According to r2SCAN, TaCr$_8$ (I4/mmm) (+1.12% shear strain between [100] and [001]) has a mean distance to the closest neighbouring atom of 2.406 Å, a minimum first-shell distance around Ta of 2.570 Å and a longest Ta bond length in the first coordination shell of 2.931 Å.
According to PBEsol, RuCu$_2$O$_2$F$_4$ (C2/m) (on the lattice of RuAg2O2F4) has a mean distance to the closest neighbouring atom of 1.860 Å and a first-shell ⟨d⟩ at the Cu site of 1.785 Å.
At the PBEsol level, Co$_3$Ag$_4$Cu (P2/m) (+1.5% biaxial strain in the (001) plane, other dimensions held) shows a mean distance to the closest neighbouring atom of 2.582 Å, a minimum first-shell distance around Co of 2.461 Å and a longest Co bond length in the first coordination shell of 2.857 Å.
According to r2SCAN, In$_5$Al$_3$As$_5$Sb$_3$ (R3m) (on the lattice of In5Ga3As5Sb3) has a mean distance to the closest neighbouring atom of 2.612 Å and a mean distance between the aluminum site and the 4 closest atoms of 2.591 Å.
At the r2SCAN level, PdSnTeSe$_3$ (P2$_1$) (+2% uniaxial strain along [010], other dimensions held) shows a mean distance to the closest neighbouring atom of 2.552 Å, a minimum first-shell distance around Pd of 2.467 Å and a longest Pd bond length in the first coordination shell of 2.833 Å.
At the HSE06+D3 level, 1T-HfSe$_2$ (P$\bar{3}$m1) (+3.38% shear strain between [11-20] and [1-100]) shows a mean distance to the closest neighbouring atom of 2.646 Å, a minimum first-shell distance around Hf of 2.646 Å and a longest Hf bond length in the first coordination shell of 2.675 Å.
According to r2SCAN, an ultrathin sheet of TaS$_2$ (+2.4% uniaxial strain in its plane, at right angles to a shortest lattice vector, other dimensions held) has a mean distance to the closest neighbouring atom of 2.478 Å, a thickness between the outermost atoms of 3.077 Å, a minimum first-shell distance around Ta of 2.478 Å and a longest Ta bond length in the first coordination shell of 2.496 Å.
According to PBEsol, NbC (Fm-3m) (on the lattice of HfC) has a mean distance to the closest neighbouring atom of 2.305 Å and a mean distance between the niobium site and the 6 closest atoms of 2.305 Å.
According to r2SCAN+rVV10, GeSiC (P$\bar{3}$m1) (-3.6% biaxial strain in the (0001) plane, other dimensions held) has a mean distance to the closest neighbouring atom of 1.877 Å, a minimum first-shell distance around C of 1.816 Å and a longest C bond length in the first coordination shell of 1.998 Å.
At the r2SCAN level, Ti$_3$Nb$_3$Pb$_2$ (R32) (on the lattice of Ti3Nb3Pt2) shows a mean distance to the closest neighbouring atom of 2.616 Å and a mean distance between the lead site and the 12 closest atoms of 2.849 Å.
At the r2SCAN level, ε-Bi2O3 (Pccn) (+2% uniaxial strain along [100], other dimensions held) shows a mean distance to the closest neighbouring atom of 2.118 Å, a minimum first-shell distance around Bi of 2.100 Å and a longest Bi bond length in the first coordination shell of 2.562 Å.
According to PBEsol, Ta$_2$O$_5$ (Pmmn) (+1% uniaxial strain along [100], other dimensions held) has a mean distance to the closest neighbouring atom of 1.941 Å, a minimum first-shell distance around Ta of 1.909 Å and a longest Ta bond length in the first coordination shell of 2.195 Å.
According to r2SCAN, V6Ru7 (R-3m) (+1.5% uniaxial strain along [0001], other dimensions held) has a mean distance to the closest neighbouring atom of 2.498 Å, a minimum first-shell distance around Ru of 2.393 Å and a longest Ru bond length in the first coordination shell of 3.002 Å.
According to r2SCAN+D3(BJ), C$_6$H$_4$ClNO (P2$_1$) (+2% biaxial strain in the (100) plane, other dimensions held) has a mean distance to the closest neighbouring atom of 1.201 Å, a minimum first-shell distance around N of 1.220 Å and a longest N bond length in the first coordination shell of 1.220 Å.
At the r2SCAN level, Li$_2$CuSbS$_4$ (Pc) (+2% biaxial strain in the (001) plane, other dimensions held) shows a mean distance to the closest neighbouring atom of 2.361 Å, a minimum first-shell distance around S of 2.302 Å and a longest S bond length in the first coordination shell of 2.523 Å.
At the HSE06 level, CaHfPb2O6 (P4mm) (on the lattice of BaHfPb2O6) shows a mean distance to the closest neighbouring atom of 2.154 Å.
According to HSE06, LiLa2NbO6 (P21/c) (+2.4% biaxial strain in the (001) plane, other dimensions held) has a mean distance to the closest neighbouring atom of 2.091 Å, a minimum first-shell distance around La of 2.409 Å and a longest La bond length in the first coordination shell of 2.829 Å.
According to r2SCAN, Y$_2$Pt$_{10}$In$_3$Ga (Amm2) (on the lattice of Y2Pt10Al3Ga) has a mean distance to the closest neighbouring atom of 2.715 Å and a mean distance between the indium site and the 12 closest atoms of 2.785 Å.
At the r2SCAN+rVV10 level, Zr$_3$SSe$_2$Te$_3$ (P3m1) (on the lattice of Pt3SSe2Te3) shows a mean distance to the closest neighbouring atom of 2.658 Å and a mean distance between the zirconium site and the 6 closest atoms of 2.701 Å.
According to PBEsol, Mo$_2$Co$_5$Rh (Amm2) (+3% biaxial strain in the (010) plane, other dimensions held) has a mean distance to the closest neighbouring atom of 2.532 Å, a minimum first-shell distance around Mo of 2.515 Å and a longest Mo bond length in the first coordination shell of 2.711 Å.
At the r2SCAN level, Lu$_2$Cr$_2$C$_3$ (C2/m) (+1.6% biaxial strain in the (100) plane, other dimensions held) shows a mean distance to the closest neighbouring atom of 2.067 Å, a minimum first-shell distance around Lu of 2.410 Å and a longest Lu bond length in the first coordination shell of 2.577 Å.
According to PBEsol, Ge3ZrO8 (P-42m) (on the lattice of Hf3ZrO8) has a mean distance to the closest neighbouring atom of 1.919 Å and a mean distance between the germanium site and the 4 closest atoms of 1.917 Å.
According to PBEsol, Mg$_3$Zn$_3$Se$_4$Te$_2$ (P3m1) (on the lattice of Mg3Cd3Se4Te2) has a mean distance to the closest neighbouring atom of 2.615 Å and a mean distance between the zinc site and the 4 closest atoms of 2.631 Å.
According to r2SCAN, Ba$_2$IrPtIn$_4$ (Amm2) (+2% uniaxial strain along [010], other dimensions held) has a mean distance to the closest neighbouring atom of 2.895 Å, a minimum first-shell distance around Ba of 3.128 Å and a longest Ba bond length in the first coordination shell of 3.787 Å.